gaseous Sb(SiH3)⁻, doublet, anion of: (silyl)antimony | ωB97X-D3(BJ) | antimony–silicon distance: 2.489 angstrom
single Mo adatom at an A step (with a square microfacet) of Rh(111) | transition-state theory on RPBE with PBEsol's prefactor (remark: the same calculation in r2SCAN+rVV10 missed its lab check on barriers; the adatom is metastable, as it's lower once it enters or rearranges the surface) | terrace hopping rate per path at 25 °C: 290000 s⁻¹ | terrace hopping rate per path at 100 °C: 7.6e+06 s⁻¹ | terrace hopping rate per path at 250 °C: 3.2e+08 s⁻¹ | terrace hopping rate per path at 400 °C: 2.6e+09 s⁻¹
surface reaction CH₂NC(a) → CH₂(a) + CN(a) over Si-terminated IrSi(011) (axes b < a < c) | harmonic transition-state theory on RPBE//rev-vdW-DF2 | log10(kf/s⁻¹) at 200 °C: -0.4 | log10(kf/s⁻¹) at 300 °C: 2.2 | log10(kf/s⁻¹) at 400 °C: 4.1 | 300 °C reverse rate constant per site at unit coverages, log10(k/s⁻¹): 4.3
the reaction MoO(NH2)Cl3* → MoO(NH2)Cl2* + Cl* on Mo/N-terminated β-Mo2N(001) | optB88-vdW//rev-vdW-DF2 (remark: this method puts whole depositions too far uphill) | ΔE_rxn (species adsorbed separately): -0.84 eV
clean Ge(100) surface in the p(2×2) buckled-dimer reconstruction, etch step CH3Cl(g) → CH3 (on 1 Ge) + Cl (on 1 Ge) (CH3Cl breaking its C-Cl bond), 1.28 nm² surface cell | r2SCAN+rVV10 (remark: not checked against measurements) | activation energy Ea, referenced to the adsorbed state: 0.29 eV | energy of the transition state relative to the isolated reactants: -0.27 eV | reverse barrier: 2.11 eV | overall energy barrier (largest energy rise from any state to any later state): 0.29 eV
single Pd atom on free-standing monolayer 1H-WSe₂ with a V_WSe3 vacancy complex (one W and three neighbouring Se, cut from the upper face) | HSE06+rVV10 on r2SCAN+rVV10 geometries (remark: not checked against measurements; leaving the opening costs more) | through-layer migration barrier for an atom landing on the upper face, relative to its landing site: 0.37 eV | Ea for penetration of the sheet from below, from the landing site: 0.04 eV | Eb for penetration through the sheet, from the most stable site: 0.48 eV
a-In–Ga–Zn–O with cation ratio In:Ga:Zn = 1:3:2, O atom (bonded to 2 Ga and 1 Zn; 3.65 Å from the defect) at interstitial H (charge -1; as H on metal; nearest metals Zn at 1.6 Å, Ga at 1.8 Å, Zn at 2.8 Å, Zn at 2.9 Å and Ga at 2.9 Å) | r2SCAN (remark: not checked against measurements; a learned potential made the glass; usually not the lowest form at this charge; without the cell's charged background, about 0.2 eV higher per unit of positive charge; with the core hole its sign may differ) | O 1s binding energy shift in the initial-state approximation, relative to the O mean in the pristine film: -0.58 eV | initial-state chemical shift of the O 1s XPS binding energy from the same atom's defect-free value: -0.42 eV
a free-standing (001) film of 8 cation layers cut from polar orthorhombic (Pca21) HfO2, polar axis c, with 1 × (F⁻ added on the positive face and O replaced by F on the negative face) per 26 Å² cell | r2SCAN+rVV10 (remark: not checked against measurements) | mean cation q_Bader (cation layer 1 from the +P face): 2.63 e | mean cation q_Bader (cation layer 2 from the +P face): 2.66 e | mean cation q_Bader (cation layer 3 from the +P face): 2.66 e | mean cation q_Bader (cation layer 4 from the +P face): 2.66 e | mean cation q_Bader (cation layer 5 from the +P face): 2.66 e | mean cation q_Bader (cation layer 6 from the +P face): 2.66 e
Si in Fd3̄m, H on an interstitial site at the Shockley partial with a 90° angle between Burgers vector and dislocation line, Burgers vector 1/6⟨112⟩, line along ⟨110⟩, glide plane (111), core structure: glide set, with the double-period reconstruction, one defect per 15.4 Å of line | r2SCAN | distance between hydrogen and its closest atom in the bulk, charge +1: 1.59 angstrom | Lowdin charge of H, bulk defect in charge state +1: -0.11 e
pristine (111) facet of Cu, ordered monolayer of the carboxylic acid C7H5F9O2 (R-COOH → RCOO* + ½ H2, R = 1H,1H,2H,2H-perfluorohexyl) | optB88-vdW on rev-vdW-DF2 geometries (remark: not checked against measurements; a small difference, which magnifies errors) | energy change per molecule added on taking the packing density from 2.60 to 3.04 per nm² (negative if energy is released): -2.3 eV | energy change per molecule added on taking the packing density from 3.04 to 3.64 per nm² (negative if energy is released): -1.4 eV
ceria (CeO₂), Clᵢ, chemical potentials referenced to the elemental phases | HSE06 (remark: a lower state may be missing; not checked against measurements) | defect formation energy E^f for a mid-gap Fermi level: 3.94 eV | energetically most favorable charge state, Fermi level halfway between VBM and CBM: -1 e | energy of formation for net charge +3 with the electron chemical potential at the VBM: 0.24 eV | energy of formation for net charge +1 with the electron chemical potential at the VBM: 2.47 eV | energy of formation for net charge -1 with the electron chemical potential at the VBM: 5.75 eV
breakdown of SiFCH₃ already adsorbed on ruthenium (0001) into CH₃* and SiF* | rev-vdW-DF2 (remark: not checked against measurements) | ΔE_rxn (species adsorbed separately): -0.48 eV
surface reaction HfHNCl_ads → HfHN_ads + Cl_ads on HfN(100), Hf/N termination | harmonic transition-state theory on RPBE//rev-vdW-DF2 (remark: the program warned about an electronic state) | log10(kf/s⁻¹) at 200 °C: 4.1 | log10(kf/s⁻¹) at 300 °C: 5.6 | log10(kf/s⁻¹) at 400 °C: 6.7 | 300 °C reverse rate constant per site at unit coverages, log10(k/s⁻¹): 8.6
polar orthorhombic (Pca21) ZrO₂ with Gd on 6.25% of the cation sites and compensating vacancies on 1.56% of the O sites, (111) layer under equibiaxial strain of -2%, one Zr₃₀Gd₂O₆₃ special quasi-random cell, domain-wall-free polarization reversal through the tetragonal phase | HSE06 on r2SCAN+rVV10 geometries (remark: the polar phase is strongly distorted; 4f levels left out) | computed energy gap (at the transition state): 5.25 eV
amorphous SiO₂ with 4.1×10¹⁴ OH/cm², reaction [CHO2]* + HfCp(NMe2)3 → NMe2* + [CHO2]Hf(C5H5)(NMe2)2 (HfCp(NMe2)3 = (cyclopentadienyl)tris(dimethylamido)hafnium) at a full inhibitor layer of HCOOH (bound by HCOOH + OH* → CHO2* + H2O; 4.1 per nm²), 1.45 nm² supercell | r2SCAN+rVV10 (remark: one patch of a glass that a learned potential made; the slab has a lower form) | Bader partial charge on the reacting Si atom in the transition-state structure: 3.34 e | Bader partial charge on the reacting O atom in the transition-state structure: -1.42 e | Bader partial charge on the reacting Hf atom in the transition-state structure: 2.44 e | Bader partial charge on the reacting N atom in the transition-state structure: -1.22 e
the gas-phase ion-pair formation e⁻ + CHFBr → CHBr⁺ + F⁻ + e⁻ | CCSD(T)//ωB97X-D3(BJ) (remark: not checked against measurements) | thermodynamic threshold energy at 0 K: 10.36 eV